Computed values

| compound | symmetry | method | result |
|---|---|---|---|
| CaLaCuSe3 | Cmcm | r²SCAN+rVV10 and r²SCAN | electron polaron effective mass 1.3 m0; polaron mass for holes 2.2 m0 |
| epsilon-VO(PO4) | Cc | DFT (r2SCAN) | electron polaron effective mass 6.5 m0 |
| Ga₂GeO₄ | Ama2 | DFT (r2SCAN) | electron polaron effective mass 2.2 m0 |
| Pd(SO₄)₂ | C2/m | r²SCAN+rVV10 and r²SCAN | electron polaron effective mass 6.5 m0 |
| Sr₂DyNbO₆ | P2₁/c | DFT (r2SCAN) | electron polaron effective mass 1.8 m0 |
| LiSrB₃S₆ | Cc | DFT (r2SCAN) | electron polaron effective mass 6.4 m0 |
| Tb₄N₂Se₃ | C2/m | DFT (r2SCAN) | electron polaron effective mass 1.2 m0 |
| Sr₂ScNbO₆ | C2/m | DFT (r2SCAN) | electron polaron effective mass 1.7 m0 |
| bismuth(III) sulfide (Bi₂S₃) | C2/m | r²SCAN+rVV10 and r²SCAN | electron polaron effective mass 0.43 m0 |
| LiY₃Si₂O₈F₂ | C2/c | DFT (r2SCAN) | electron polaron effective mass 2.4 m0 |
| Sc₃GaO₆ | R3̄ | DFT (r2SCAN) | electron polaron effective mass 12 m0 |
| 1:2 ordered perovskite barium calcium tantalate | - | DFT (r2SCAN) | electron polaron effective mass 1.6 m0 |
| rubidium tetrachlorocadmate (Rb₂CdCl₄) | I4/mmm | r²SCAN+rVV10 and r²SCAN | electron polaron effective mass 2.1 m0 |
| RbY(TeO₃)₂ | Pnma | DFT (r2SCAN) | electron polaron effective mass 6.5 m0 |
| Ba3MgNb2O9 | P-3m1 | DFT (r2SCAN) | electron polaron effective mass 1.9 m0 |
| high-pressure delta-vanadium(V) oxide | - | DFT (r2SCAN) | electron polaron effective mass 2.6 m0; polaron mass for holes 3.7 m0 |